{"formula": "niobium nitride (NbN)", "sg": "P-6m2", "case": "chromium on the niobium site (Cr_{Nb}), Δμ_i ≤ 0 and vacancy E_f ≥ 0 as the only bounds on the rich limits, no limits from other compounds", "xc": "optB86b-vdW on r2SCAN geometries", "remark": "not checked against measurements", "Cr impurity formation energy in the Nb-rich limit, referenced to bulk Cr [eV]": 1.87, "Cr impurity formation energy in the N-rich limit, referenced to bulk Cr [eV]": -0.81}
{"formula": "AlTa2C", "sg": "P6_3/mmc", "case": "zinc on the tantalum site (Zn_{Ta})", "xc": "r2SCAN", "remark": "not checked against measurements", "solution energy of Zn relative to bulk Zn and bulk Ta [eV]": 2.68}
{"formula": "titanium monosilicide (TiSi)", "sg": "Pnma", "case": "zinc on the titanium site (Zn_{Ti})", "xc": "RPBE on r2SCAN geometries", "remark": "not checked against measurements", "solution energy of Zn relative to bulk Zn and bulk Ti [eV]": 3.06}
{"formula": "excess La atom in non-crystalline Cu50Zr50", "case": "inserted into the largest voids, then relaxed, average over sites", "xc": "RPBE on r2SCAN geometries", "remark": "not checked against measurements; a learned potential made the glass", "incorporation energy with respect to bulk La [eV]": 1.18, "transition-state solution energy for the easiest hop, relative to bulk lanthanum [eV]": 2.52}
{"formula": "tantalum diboride (TaB2)", "sg": "P6/mmm", "case": "carbon interstitial (C_{i}), preferred site, C from CH4 with H2 evolution", "xc": "PBEsol on rescaled r2SCAN geometries", "remark": "not checked against measurements; the real crystal is probably full of vacancies, unlike this ideal one", "E_sol (no ZPE) [eV]": 7.01, "dissolution energy with r2SCAN zero-point correction [eV]": 6.50}
{"formula": "excess Ni atom in non-crystalline In2O3", "case": "-1 charge state, Fermi level at the middle of the gap, averaged over supercells using the most stable site in each", "xc": "r2SCAN", "remark": "not checked against measurements; a learned potential made the glass; charge or spin leaves the guest in some cells", "incorporation energy with respect to bulk Ni [eV]": 0.94, "E_sol (ref. free Ni atom) [eV]": -3.65}
{"formula": "AlTi2N", "sg": "P6_3/mmc", "case": "iridium interstitial (Ir_{i})", "xc": "RPBE on r2SCAN geometries", "remark": "not checked against measurements", "heat of solution of Ir from bulk iridium [eV]": 0.75}
{"formula": "MoC", "sg": "P-6m2", "case": "interstitial Sn", "xc": "RPBE on r2SCAN geometries", "remark": "not checked against measurements; it pushes an atom of C off its site", "heat of solution of Sn from bulk tin [eV]": 11.28}
{"formula": "excess Bi atom in non-crystalline MoN", "case": "inserted into the largest voids, then relaxed, average over sites", "xc": "RPBE on r2SCAN geometries", "remark": "not checked against measurements; a learned potential made the glass; the glass settled further at some sites", "incorporation energy with respect to bulk Bi [eV]": 2.44}
{"formula": "Ta4N5", "sg": "I4/m", "case": "Be on N's site, the lowest of the inequivalent sites, rich limits set by the pure elements or spontaneous vacancies, ignoring other compounds", "xc": "PBEsol on r2SCAN geometries", "remark": "not checked against measurements", "Be impurity formation energy in the Ta-rich limit, referenced to bulk Be [eV]": 0.94, "Be impurity formation energy in the N-rich limit, referenced to bulk Be [eV]": 3.21}
{"formula": "titanium disilicide (TiSi2)", "sg": "Cmcm", "case": "zinc on the titanium site (Zn_{Ti})", "xc": "RPBE on r2SCAN geometries", "remark": "not checked against measurements", "solution energy of Zn relative to bulk Zn and bulk Ti [eV]": 3.91}
{"formula": "amorphous GeSe2", "case": "one Ne atom, at one cell's lowest site, centred 3.36 Å from the nearest atom of the undisturbed glass, closest contact Ne to Se 3.37 Å", "xc": "r2SCAN on r2SCAN+rVV10 geometries", "remark": "not checked against measurements; a learned potential made the glass", "solution energy E_sol (gas-phase reference, negative = bound) [eV]": -0.05}